Simulation summary

HKPd (space group Cmcm) | MACE-MPA-0 (machine-learned potential) | shear modulus (Hill average) 7.41 GPa | Young's modulus (Hill average) 19.47 GPa | Poisson's ratio (Hill average) 0.314 | longitudinal speed of sound in a polycrystal 2.777 km/s | transverse speed of sound in a polycrystal 1.445 km/s | elastic Debye temperature 169.6 K
ReOF2 (space group C2/m), sheet, 1 layer | rVV10 | density of states within about 0.2 eV of the Fermi level 0.233 states/eV per atom
Mo2NbPt (space group Ama2) | MACE-MPA-0 (machine-learned potential) | volume 16.3 Å³ per atom
Pd5Pt3Ru (space group Imm2) | r2SCAN | density 15.08 g/cm³
Au4Mg3Y2, (10-10) thin film, about 8 Å thick, orientation given in the ordered crystal's axes, with palladium in place of the outermost gold | HSE12 | computed band gap 0.00 eV
ordered Mg0.5Cd1.5SnO4 (space group Imm2), antimony substitutional on tin (SbSn), sublattice concentration 1/4 | r²SCAN+D3(BJ)-ATM | substitution energy 1.62 eV
VPt4 (space group I4/m), (110) surface, 8.7 Å film | AM05 (remark: doubtful: it includes the strain energy of another functional's geometry) | surface energy 2.69 J/m²
Au5Cu4, (001) thin film, t ≈ 7 Å, outermost Au atoms replaced with Li | r2SCAN (remark: doubtful) | density of states within about 0.2 eV of the Fermi level 0.282 states/eV per atom
Co2NiCu (space group I-4m2), neutral Co vacancy (site 2 of 2), 32-atom cell, from the pure elements | PBEsol | formation energy 1.75 eV
VPd3Cu2 (space group P4/mmm) | r²SCAN+SOC | formation energy -0.16 eV per atom
Ge-III(100), 8.9 Å thick hydrogen-passivated film | LAK | ionization energy 5.15 eV
Sn2Ta(0001) (space group P6_422), slab thickness = 9.8 Å | r2SCAN | density of states within about 0.2 eV of the Fermi level 0.915 states/eV per atom
Au4Cu4In(100) (space group I4/m), slab thickness = 12.1 Å | HISS | work function 4.72 eV
BiTe2 (space group C2/m), P substituting for Te (site 3 of 4), 1 in 24 | r²SCAN+D3(BJ) (remark: doubtful) | substitution energy 1.05 eV
Nb2Ta6Ti(11-20) (space group P-3m1), slab thickness = 6.9 Å | r2SCAN | density of states within about 0.2 eV of the Fermi level 1.323 states/eV per atom
ordered Cd0.8Zn0.2Te(100) (space group I-4), slab thickness = 15.2 Å | HSE06 | ionization energy 5.63 eV
ordered In0.5Al0.5P0.5Sb0.5 (space group Cc), tin substitutional on antimony (SnSb), sublattice concentration 1/8 | HSE06 (remark: doubtful: a hybrid seldom loses a moment, so this one has probably kept a false state from its start) | computed widest gap near the Fermi level 1.315 eV | computed gap between filled and empty levels 0.000 eV | net spin moment of the cell 0.000 μB | largest spin moment on one atom 0.045 μB
Zn2SnGeS6 (space group R3) | HSE06+D3 | density 4.204 g/cm³ | mean distance to the nearest neighbour 2.314 Å | lattice constant a 6.228 Å | lattice constant c 18.15 Å | mean distance from Ge to its 6 nearest neighbours 2.403 Å | mean distance from Sn to its 6 nearest neighbours 2.536 Å
O4PtSn(010) (space group Cmmm), slab thickness = 6.6 Å | r²SCAN+D3(BJ)-ATM (remark: doubtful) | work function 6.41 eV
Co2Ni2Pd(110) (space group I4/mmm), slab thickness = 3.6 Å | r2SCAN | magnetic moment 1.20 μB per atom
reidite (ZrSiO4) (space group I41/a), Cd substituting for Si, 1 in 8 | LDA | net spin moment of the cell 2 μB | largest spin moment on one atom 0.209 μB
Sc4As2SeS (space group P2/m), Cl substituting for S, 1 in 4 | PBEsol | density of states within about 0.4 eV of the Fermi level 0.420 states/eV per atom
Ge2HfNbNi (space group C2/m), titanium substitutional on hafnium (TiHf), sublattice concentration 1/6 | r2SCAN | substitution energy 0.25 eV
ordered CuCNTe0.5S0.5 (space group Pm) | r²SCAN+SOC | electron effective mass 0.50 electron masses
AuCuZr(11-20) (space group P-6m2), slab thickness = 8.9 Å | r2SCAN | work function 4.31 eV
Y3Pd12Ag (space group P4/mmm), neutral Ag-on-Y antisite (site 2 of 2), 32-atom cell, from the pure elements | r2SCAN | formation energy 3.50 eV
AlMg3Pd4 (space group I4/mmm), neutral antisite aluminum on the palladium sublattice (AlPd), 32 atoms/cell | r2SCAN (remark: doubtful: a label or description may not fit the structure that was computed) | mean outward shift of the defect site's first shell of neighbours 0.035 Å
Au6GeSr(11-20) (space group R-3m), slab thickness = 17.1 Å | r2SCAN | mean distance to the nearest neighbour 2.636 Å | distance between the film's outermost nuclei 16.13 Å | shortest distance between two atoms 2.449 Å
ClCoHO (space group P6_3mc), iron substitutional on cobalt (FeCo), Fe doping level: 12.5% | r2SCAN | lattice constant a 3.367 Å | lattice constant c 10.28 Å | mean distance from the doped site to its 3 nearest neighbours 2.115 Å | change in volume per atom 0.648 %
Mn6Ge2P (space group P-62m), Ga substituting for Ge, 1 in 6 | PBEsol+DMFT | largest lasting moment of a d shell in the paramagnet 2.620 μB | largest instantaneous moment of a d shell 3.006 μB
Cl3InK (space group R3), gallium substitutional on indium (GaIn) (site 1 of 2), sublattice concentration 1/8 | DD-RSH-CAM | computed widest gap near the Fermi level 4.405 eV | computed gap between filled and empty levels 4.405 eV
AlGa5Sn (space group P4/mmm), neutral carbon interstitial defect (C_i), 28 atoms/cell | HSE06 | density of states within about 0.4 eV of the Fermi level 0.366 states/eV per atom